{"compound": "reaction Ni(acac)2(g) + 2 SiH4(g) → NiSi2(s) + 2 CH3C(O)CHCCH2(g) + 3 H2(g) + 2 H2O(g)", "system": "acac: acetylacetonate", "method": "CCSD(T) with measured sublimation enthalpies and rev-vdW-DF2's formation energy of the solid", "ΔH_298K for the reaction [eV]": 1.60}